Crystal, System, Functional, Remark, Result
TaF adsorbed on Al-terminated Al3Ta(110) precovered with 9.3 C per nm², in-plane cell area 1.4 nm², r2SCAN+rVV10//rev-vdW-DF2, the same calculation in rev-vdW-DF2 missed its lab check on clean surfaces; the surface itself rearranges; the layer rearranges into a lower form than its reference; an adsorbed state may be short-lived; the layer has a lower arrangement that the search missed; the search may have missed a lower arrangement of the layer; may include a further rebuilding of the surface, "formation energy, ΔE_form, using solid Ta, HF gas and H2 gas as references -2.48 eV; adsorption energy difference from the bare surface (positive if weaker) -2.26 eV"
a-InGaO (In:Ga = 2:1), "O atom (neighbours Ga at 1.81 Å (which has 4 O), Ga at 1.90 Å (4 O), In at 2.13 Å (6 O); 3.4 Å from the defect) at an O vacancy (charge 0; the missing O was bonded to 1 In and 2 Ga; nearest metals In at 1.5 Å, Ga at 1.9 Å, In at 3.2 Å, Ga at 3.2 Å and Ga at 3.4 Å)", HSE06 on r2SCAN geometries, such values missed their lab check; a learned potential made the glass; includes a lasting rearrangement of the glass, ¹⁷O quadrupole coupling constant (C_Q) 5.58 MHz; quadrupolar asymmetry 0.65